First-principles data

PBEsol predicts that Hf₂Zr₂N₃ (No. 160) has a lattice parameter along the a axis of 3.185 Å and a lattice parameter c of 31.59 Å.